Calculated properties

CaCoSi2 (Cmcm) | r²SCAN | net magnetic moment: 0.00 μB/atom
Y2CSe (P63/mmc) | HSE | calculated band gap: 0.51 eV
Er2Zn(SeO4)2(TeO3)2 (P-1) | r2SCAN+U | density: 5.89 g/cm³ | energy above competing phases: 37 meV/atom
BiTiRuO6 (P312) | r²SCAN | density: 6.62 g/cm³ | energy above competing phases: -3 meV/atom | cohesive energy: 5.26 eV/atom